{"compound": "Rb₃PoH", "space_group": "R3̄m", "method": "DFT (r2SCAN)", "lattice constant a [Å]": 8.042, "lattice constant c [Å]": 9.851}
{"compound": "tetragonal perovskite BaTiO₃", "method": "hybrid DFT (HSE06)", "lattice constant a [Å]": 3.951, "lattice constant c [Å]": 4.132, "measured": "a = 3.995, c = 4.034 Å (tetragonal, 298 K)"}
{"compound": "Ti2W5", "space_group": "R-3m", "system": "Ta substituting for W (next to 6 Ti and 8 W), 2.86% Ta", "method": "DFT (r2SCAN)", "lattice constant a [Å]": 4.487, "lattice constant c [Å]": 19.14, "mean distance from the doped site to its 14 nearest neighbours [Å]": 2.940, "change in volume per atom [%]": 0.343}
{"compound": "Si2N2O", "space_group": "Cmc21", "system": "Ru substituting for Si, 25% Ru", "method": "hybrid DFT (HSE06)", "lattice constant a [Å]": 9.278, "lattice constant b [Å]": 5.544, "lattice constant c [Å]": 4.924, "mean distance from the doped site to its 4 nearest neighbours [Å]": 1.910, "change in volume per atom [%]": 6.455}